## InGaZnO4 in a low-density amorphous state at 4.75 g/cm³, O atom (bonded to 2 In, 1 Ga and 1 Zn; 2.65 Å from the defect) at an O vacancy holding one H (charge -1; as H on metal; the missing O was bonded to 1 In, 1 Ga and 2 Zn; nearest metals Zn at 1.7 Å, Ga at 2.0 Å, Zn at 2.3 Å, In at 2.5 Å and Zn at 3.2 Å)
HSE06 on r2SCAN geometries results
remark: such values missed their lab check; a learned potential made the glass; it may ionize in a larger cell; metals trap two of the electrons, and in HSE06 such forms are almost never as stable as charge +1
quadrupole coupling C_Q of ¹⁷O: 2.69 MHz